Simulation summary

C15 TiCr₂, vanadium-for-Cr substitution, 1 out of 16 by BLYP -> average DOS within approximately ±0.4 eV of the Fermi level 0.777 states/eV per atom
RuCoNi(100) surface [#12], d_slab = 20.9 Å by HISS (remark: doubtful: it includes the strain energy of another functional's geometry) -> E_surf 2.0 J/m²
NbMo₃Se₆Te₂ [#1], Bi-for-Te substitution (next to 1 Mo and 2 Nb), 1 out of 4 by rev-vdW-DF2 (remark: doubtful: it includes the strain energy of another functional's geometry) -> energy of substitution 0.9 eV
Co₄Pt₅Ni [#123] by LDA+SOC -> average DOS within approximately ±0.4 eV of the Fermi level 1.370 states/eV per atom, largest on-site spin moment 1.767 μ_B, largest orbital moment magnitude on any atom 0.090 μ_B
ZrTa₄C₅ [#139] by HSEsol -> average DOS within approximately ±0.4 eV of the Fermi level 0.245 states/eV per atom
Zr₂Se₃Te [#12], neutral missing Se atom (site 3 of 3), vs. pure elements, 36 atoms/cell by PET-OMat-S+D3(BJ) (machine-learned potential) -> defect formation enthalpy ΔHf 2.9 eV
TaNb₃Mo [#2], Bi-for-Ta substitution, 1 out of 6 by r²SCAN+SOC -> average DOS within approximately ±0.4 eV of the Fermi level 0.962 states/eV per atom
HfPtAl [P-62m], Pd substituting for Pt (next to 3 Al and 6 Hf), 1 in 9 by GGA-PBEsol -> energy of substitution 0.8 eV
InGa2AlO6 [C2/c], (110) surface, 13.0 Å film by HSE -> E_surf 1.0 J/m²
ZnTeMoO6 [P21212], sheet, 1 layer by HSE06+D3 -> cleavage energy Ecl 0.4 J/m²
VMo₂ [#139], neutral interstitial C atom, supercell of 27 atoms, under molybdenum-rich conditions by GGA-PBEsol (remark: doubtful) -> defect formation enthalpy ΔHf 0.3 eV
CrRh₂(010) surface [#63], d_slab = 6.8 Å by HSE -> computed band gap 0.0 eV
Ru₃Co₅ [#35], neutral missing Co atom (next to 6 Co and 6 Ru), supercell of 32 atoms, under ruthenium-rich conditions by GGA-PBEsol -> defect formation enthalpy ΔHf 2.2 eV
La₂Pd₃RuGe₄ [#115], neutral missing Ge atom (site 1 of 3), 30-atom simulation cell by HSE -> average DOS within approximately ±0.4 eV of the Fermi level 0.379 states/eV per atom
V10Ge7 [P-31m], neutral V-on-Ge antisite (6-fold site), 34-atom cell, V-rich by PET-OMat-S (machine-learned potential) -> defect formation enthalpy ΔHf 0.5 eV
La₂Au₄GaSi₃ [#115] by optB86b-vdW -> average DOS within approximately ±0.4 eV of the Fermi level 0.374 states/eV per atom
Na₄RuH₆ [#167], Ir-for-Ru substitution, 1 out of 4 by GGA-PBEsol (remark: doubtful) -> cell spin magnetic moment 0.407 μ_B, largest on-site spin moment 0.030 μ_B
Ta₂WCo₉, (0001) surface slab, around 12 Å thick, {111} surface in the parent cubic setting, substitutional Ir on the outermost Co sites by GGA-PBEsol -> average nearest-neighbor distance 2.498 Å, vertical distance between the top and bottom atoms 10.56 Å, separation between a replacement atom and the closest atom in the rest of the thin film 2.529 Å
Ni₂Pt₂Ag₅ [#71] by SevenNet-l3i5 (machine-learned potential) -> incompressibility 122 GPa
beta-Ga₂Se₃ by HSE -> computed maximum bandgap in the neighbourhood of the Fermi energy 2.095 eV, computed HOMO-LUMO energy gap ΔEHL 2.095 eV [experimental value: band gap 2.04 eV (β, 77 K, indirect, electroabsorption)]
TaAl₇ [#225], neutral missing Al atom (next to 12 Al), 64-atom simulation cell by HSE -> average DOS within approximately ±0.4 eV of the Fermi level 0.520 states/eV per atom
In₃Ga₂P₂As₃(010) surface [#8], d_slab = 8.2 Å by HSE -> CBM depth below vacuum 3.7 eV
WS₂O [#67] by GGA-PBEsol -> E_f -0.8 eV per atom
MgPd2 [Pnma], (010) surface, 8.2 Å film by HSE -> computed band gap 0.0 eV